Simulation summary

Q: What does PBEsol give for Ir5Ni [P4/mmm]?
A: The lowest q = 0 optical phonon frequency ν_opt (minus sign if imaginary) is 81.55 1/cm.

Q: What does PET-OMat-S (machine-learned potential) give for CaNi3Al2 [P6/mmm]?
A: The K0 is 106 GPa.